{"formula": "a-In–Ga–Zn–O with cation ratio In:Ga:Zn = 1:4:1", "case": "Ga atom (neighbours O at 1.85, 1.86, 1.86 and 1.89 Å; nearest metal Ga at 3.17 Å; 4.64 Å from the defect) at an O vacancy holding one H (charge 0; as H on metal; the missing O was bonded to 3 Ga; nearest metals Ga at 1.8 Å, Ga at 2.1 Å, Ga at 2.3 Å, Zn at 2.8 Å and Ga at 3.1 Å)", "xc": "HSE06 on r²SCAN geometries", "remark": "not checked against measurements; a learned potential made the glass; this method's Ga and In couplings were 30 to 70% too small in two measured radicals; the isotropic part lacks core polarization; this form is never the stable one in HSE06", "isotropic ⁶⁹Ga hyperfine interaction A_iso [MHz]": 132, "smallest-magnitude ⁶⁹Ga A-tensor principal value [MHz]": 128, "intermediate-magnitude principal component of the gallium-69 hyperfine interaction [MHz]": 129, "⁶⁹Ga hyperfine principal value (largest in magnitude) [MHz]": 139}
{"formula": "GeS2 (amorphous)", "case": "reaction Ge-S + H2S → Ge-SH + H-S of one molecule with one Ge-S bond, lowest identified by screening such bonds", "xc": "rev-vdW-DF2 on r²SCAN+rVV10 geometries", "remark": "the same calculation in r2SCAN+rVV10 missed its lab check on reaction energies; a learned potential made the glass; the attacked bond doesn't fully break", "energy of reaction from the separated gas molecule and glass, negative when energetically favored [eV]": -0.86}
{"formula": "a free-standing (111) film of 10 cation layers cut from polar orthorhombic (Pca21) HfO2", "case": "polar axis c, with 4 H2O taken up on each face and 1 × (H⁺ taken off on the positive face and H⁺ added on the negative face) per 45 Å² cell", "xc": "one-shot HSE06 on r²SCAN+rVV10 orbitals and geometries", "remark": "not checked against measurements; some molecules are loosely bound and turn easily; sensitive to the arrangement of H; the k-mesh can miss a band edge", "bulk-based EA of the positively polarized surface [eV]": 0.92, "electron affinity from the bulk CBM at the negative polar surface [eV]": -0.40}
{"formula": "alpha-Al2O3", "sg": "R-3c", "case": "C on Al's site next to Ca on Al's site, charge -1, spin 1/2, about C1 symmetry, nucleus: O with 1 C at 1.43 Å and 3 Al at 1.91 to 2.11 Å, 1.43 Å from the atom with the most spin", "xc": "PBEsol on HSE06 geometries", "¹⁷O hyperfine coupling (Axx + Ayy + Azz)/3 [MHz]": -35.1, "uniaxial hyperfine constant b of the oxygen-17 nucleus (A∥ = a + 2b) [MHz]": -9.68, "oxygen-17 quadrupole coupling constant (QCC) [MHz]": -7.13, "atomic spin population (Voronoi partitioning) [electrons]": 0.054}
{"formula": "Si–O scission in Si(OH)3-OH by H3PO4(aq)", "case": "cluster-continuum, 1 added explicit waters, etchant at 1 M, addition–elimination via an adduct", "xc": "ωB97M-V/SMD//B3LYP-D4", "remark": "this method missed its lab check; the change with temperature is unreliable", "Gibbs free energy of activation ΔG‡ at 80 °C for the greatest climb from the reactants or any previously reached minimum [kJ mol⁻¹]": 67.6, "log₁₀(k_TST/s⁻¹) per bond (80 °C, [etchant] = 1 M)": 2.9, "Gibbs free energy of activation ΔG‡ at 160 °C for the greatest climb from the reactants or any previously reached minimum [kJ mol⁻¹]": 84.1, "log₁₀(k_TST/s⁻¹) per bond (160 °C, [etchant] = 1 M)": 2.8}
{"formula": "the aqueous cleavage of the Ti-O bond of Ti(OH)3-OTi(OH)3 (a cluster model of TiO2) by OH⁻", "case": "6 further explicit waters, etchant at 1 mol/L, hydrolysis", "xc": "LC-ωPBE-D3(BJ)/SMD//B3LYP-D4", "remark": "this method missed its lab check; the metal has fewer neighbors than in many solids, so may react far more easily than its film; the metal may hold too few waters; ωB97M-V's barriers on metals are below measured ones; forms with a further bridge, which can be much lower, were left out", "Gibbs free energy of activation ΔG‡ at 25 °C for the greatest climb from the reactants or any previously reached minimum [kJ mol⁻¹]": 38.6, "log₁₀(k_TST/s⁻¹) per bond (25 °C, [etchant] = 1 M)": 6.0}
{"formula": "hydroxylated β-Ga2O3(010), with 5.8 terminal OH and 5.8 bridging OH per nm²", "case": "reaction O-InCl2* + H2O → O-InCl(OH)* + HCl (co-reactant's ligand exchange; following O-H* + InCl3 → O-InCl2* + HCl; the grafted In is bonded to one O and two OH of the surface), 1.37 nm² cell", "xc": "ωB97M-V//r²SCAN+rVV10", "remark": "not checked against measurements", "E_ads before reaction (negative = bound) [eV]": -0.83, "E(separated products) − E(separated reactants) [eV]": 0.41, "energy of reaction from isolated reactants to adsorbed products, before any product desorbs [eV]": 0.18, "desorption energy of the volatile product [eV]": 0.24}
{"formula": "Pd diffusion along the Σ7 (21-30)[0001] symmetric tilt grain boundary in hcp Ru", "xc": "RPBE", "remark": "the same calculation in r2SCAN missed its lab check", "migration energy of the Pd–vacancy pair on Ru sites along [0001] [eV]": 1.87, "migration energy of the Pd–vacancy pair on Ru sites along [4-510] [eV]": 2.56, "Em(Pd_i) along [0001], interstitial or interstitialcy [eV]": 1.93}